Calculated properties

Compound; Symmetry; Theory; Remark; Result
ordered Sn₀.₅Ge₀.₅Se; Pmc2₁, #26; G0W0 with the Wannier-Mott model (from r²SCAN); -; lowest G₀W₀-BSE excitation energy at Q = 0 1.61 eV
Sr4Sn4O11; P1; G0W0 with the Bethe-Salpeter equation (from r²SCAN); -; "lowest G₀W₀-BSE excitation energy at Q = 0 2.20 eV; calculated excitonic binding energy entering the optical bandgap 0.42 eV"
RbTaB₂O₆; Pmn2₁, #31; G0W0 with the Bethe-Salpeter equation (from r²SCAN); -; lowest G₀W₀-BSE excitation energy at Q = 0 5.50 eV
B₄C; Cm, #8; G0W0 with the Wannier-Mott model (from r²SCAN); with the binding by the Wannier-Mott model; lowest G₀W₀-BSE excitation energy at Q = 0 4.27 eV